Calculated properties

Calculations on tetragonal LaGdV2O8 (lanthanum gadolinium vanadium oxide) [I-4m2] with DFT (r2SCAN) yield a ⟨μ_spin(Gd)⟩ including induced moments of 7 μB.
With DFT (r2SCAN), we obtain for CrRh2 [P63/mmc] a ⟨μ_spin(Cr)⟩ including induced moments of 1.88 μB.
With r2SCAN+U+rVV10, we obtain for RbBiMnCl6 [P-31c] a ⟨μ_spin(Mn)⟩ including induced moments of 5 μB.
With DFT (r2SCAN), we obtain for cubic LiFeCr4O8 (lithium iron chromium oxide) [F-43m] a ⟨μ_spin(Fe)⟩ including induced moments of 4.65 μB and a ⟨μ_spin(Cr)⟩ including induced moments of 2.85 μB.
With DFT (r2SCAN), we obtain for orthorhombic Ni-Pt-Cu compound NiPt5Cu6 [Immm] a ⟨μ_spin(Ni)⟩ including induced moments of 1.09 μB.
With r2SCAN+U, we obtain for TaVO4 [P2/c] a ⟨μ_spin(V)⟩ including induced moments of 2 μB.
Calculations on LuCoSi [Pnma] with DFT (r2SCAN) (remark: With all its spins parallel, the crystal lies 19 meV per spin above this order in r2SCAN, which is far less than in the model. So its spins don't follow the model, and none of these values can be relied on) yield a ⟨μ_spin(Co)⟩ including induced moments of 0.59 μB.
Calculations on tetragonal GaV2O4 (gallium vanadium oxide) [I41/amd] with DFT (r2SCAN) yield a ⟨μ_spin(V)⟩ including induced moments of 2.32 μB.
With r2SCAN+U, we obtain for triclinic CoSr2TeO6 [P-1] a ⟨μ_spin(Co)⟩ including induced moments of 3 μB.
With DFT (r2SCAN), we obtain for trigonal SrRuTaO6 (strontium ruthenium tantalum oxide) [P312] a ⟨μ_spin(Ru)⟩ including induced moments of 3 μB.
Calculations on monoclinic KCoTiSe3 (potassium cobalt titanium selenide) [P21/m] with DFT (r2SCAN) yield a ⟨μ_spin(Co)⟩ including induced moments of 1.77 μB.
With r2SCAN+rVV10, we obtain for rhombohedral CrC3N3H6S6 [R-3] a ⟨μ_spin(Cr)⟩ including induced moments of 3 μB.